Simulation summary

mTASK predicts that Fr2TlInI3Br [Pm] has an average electron effective mass of 0.58 mₑ.

MACE-MPA-0 (machine-learned potential) gives Na2ZnSnSeTe3 [Cm, No. 8] a volume of 35.0 Å^3/atom.

HSE06 predicts that Sc3GeSe2 [Immm, No. 71] (+3% axial strain along [100] at fixed cross-section) has an electronic density of states near the Fermi level (within about 0.2 eV) of 0.266 states/eV per atom, a strain energy per atom of 8.487 meV atom⁻¹ and an axial stress under uniaxial loading (tensile positive) of 4.283 GPa.

PET-MAD-S 1.6 (machine-learned potential) gives LiCu2BiS4 [I-42m, No. 121] (biaxially strained by +1.5% in the (001) plane) a strain energy per atom of 1.513 meV atom⁻¹ and a mean in-plane normal stress in the tension-positive convention of 0.774 GPa.

HSE06 gives La2CdSi2 [Immm] (remark: doubtful: it includes the strain energy of another functional's geometry) an enthalpy of formation of -0.63 eV/atom.

PBEsol gives B4N2PAs [R3m] a K0 of 206 GPa.

r²SCAN+SOC gives ZrNbGe [P4/nmm, No. 129] a volume of 18.7 Å^3/atom.

PBEsol gives CoPtSi4 [P4/mmm] an electronic density of states near the Fermi level (within about 0.2 eV) of 0.209 states/eV per atom, an arithmetic mean of the Voigt and Reuss shear moduli of 51.88 GPa, a Hill-averaged Young's modulus of 141.7 GPa, an elastic stiffness c11 of 254.3 GPa, an elastic stiffness c12 of 108.1 GPa and an elastic stiffness c13 of 154.6 GPa.